clean W(110), (cyclopentadienyl)tris(dimethylamido)hafnium adsorbed on a full inhibitor layer of thiophene (bound by thiophene → C4H4S*; 2.7 per nm²), A = 1.48 nm², P = 10 Pa; transition-state theory on rev-vdW-DF2//r2SCAN+rVV10 (remark: not checked against measurements; with estimated vibrations); log10 of the fractional coverage of physisorbed or chemisorbed intact molecules in equilibrium with the gas at 250 °C, not counting reactions -7.8
Cl_i in a-Ga2O3, where the charge -1 state is a chloride ion with Cl bound to one Ga at 2.31 Å and another at 2.35 Å, Fermi energy at the conduction band edge, relative to half a Cl2 molecule; HSE06 (relaxed in HSE06) (remark: a learned potential made the glass; not checked against measurements; one site in one model); E_form, charge state -1 -1.47 eV
r-TiO2 (rutile phase), +2% biaxially strained (001) layer, I-4 symmetry, axes in the ideal rutile setting, a ≤ b; DFT-PBEsol (remark: not checked against measurements); a 4.685 Å; cell length b 4.685 Å; lattice parameter c 2.910 Å; cell volume per formula unit 31.94 Å^3
monoclinic HfO2 [P21/c], point defect N_O, lowest-energy configuration for each charge state; DFT-HSE06 (remark: the supercell may bias an open shell's anisotropy; not checked against measurements); formation energy relative to the unstrained crystal at -1.5% hydrostatic volume strain, charge +2, Fermi energy at the valence band edge 58 meV; formation energy relative to the unstrained crystal at +1.5% hydrostatic volume strain, charge +2, Fermi energy at the valence band edge -72 meV; formation energy at -2% (001) biaxial strain relative to the unstrained crystal, charge state +2, Fermi level at the valence band maximum -40 meV; formation energy at +2% (001) biaxial strain relative to the unstrained crystal, charge state +2, Fermi level at the valence band maximum -102 meV; formation energy relative to the unstrained crystal at -1% strain under [100] uniaxial stress, charge +2, Fermi energy at the valence band edge -16 meV; formation energy relative to the unstrained crystal at +1% strain under [100] uniaxial stress, charge +2, Fermi energy at the valence band edge 12 meV
amorphous InGaZnO4 of low density (4.75 g/cm³), O atom (bonded to 3 In; 3.95 Å from the defect) at interstitial H (charge -1; as a hydroxyl; nearest metals Ga at 2.5 Å, Zn at 2.5 Å, Ga at 2.9 Å, Zn at 2.9 Å and Zn at 3.2 Å); HSE06 on r2SCAN geometries (remark: such values missed their lab check; a learned potential made the glass; metals trap two of the electrons, and in HSE06 such forms are almost never as stable as charge +1; includes a lasting rearrangement of the glass); C_Q(¹⁷O) -5.33 MHz
F-terminated Si(100)-(2×1) (one F per dimer atom), C atom (bonded to H, N and C; one of 2 alike) of intact adsorbed pyridine, surface coverage 0.85 nm⁻²; PBEsol ΔSCF on r2SCAN+rVV10 geometries (remark: not checked against measurements; at best metastable, as a reacted form is lower; less sure, as electrons probably drifted into a level that the hole pulls down); core-level C 1s binding-energy shift (relative to C bonded to H, N and C in gaseous pyridine) 0.63 eV
am-Al2O3 with a surface OH concentration of 7.2 per nm², C atom (bonded to H, C and N; 2.2 Å above the adsorbate-free surface's top heavy atom) of intact adsorbed imidazole, surface coverage 0.90 nm⁻²; r2SCAN+rVV10 (remark: one small patch, and a learned potential made the glass; the surface is metastable, as it has a lower form); r(C-H) 1.07 Å; internuclear distance of the carbon-carbon bond 1.36 Å; r(C-N) 1.38 Å
product complex (PC) for Ni(CH2CHCH2)2 + CH3OH → Ni(CH2CHCH2)(CH3O) + CH3CHCH2 (protolysis, gas phase), in the singlet electronic state; ωB97X-D3(BJ); entropy minus the summed entropies of the isolated reactants, all at 1 bar and 298 K -146.4 J/(mol K); sum of Hirshfeld charges on the atoms of the first reactant 0.27 e